We ran transition-state theory on r²SCAN+rVV10 on methoxo(methyl)bis(methylcyclopentadienyl)hafnium adsorbed on chlorinated m-HfO2(-111) (2.3 terminal Cl/nm², 6.9 bridging Cl/nm²) (surface cell area 1.31 nm², p = 10 Pa) (remark: not checked against measurements; includes the strain of a crowded layer) and found that its log10 of the equilibrium fractional coverage by the intact molecule, ignoring reactions (250 °C) is -8.4.
We ran transition-state theory on r²SCAN+rVV10 on dicobalt hexacarbonyl tert-butylacetylene adsorbed on a full inhibitor layer of (dimethylamino)trimethylsilane (bound by SiMe3(NMe2) + H* → SiC3H9* + C2H7N; 0.7 per nm²) on methylated amorphous SiO2 as a model for SiOCH, with 2.8 Si–CH3 nm⁻² and 1.4 OH nm⁻² (surface cell area 1.45 nm², p = 10 Pa) (remark: not checked against measurements; one patch of a glass that a learned potential made; the slab may have a lower form; with estimated vibrations) and found that its log10 of the equilibrium fractional coverage by the intact molecule, ignoring reactions (250 °C) is -8.0.